Simulation summary

When monoclinic S$_{3}$O$_{4}$Br$_{6}$ (space group C2) is calculated with r2SCAN+D4, the mass density is 3.15 g/cm^3 and the decomposition energy (negative if stable) is 114 meV atom⁻¹.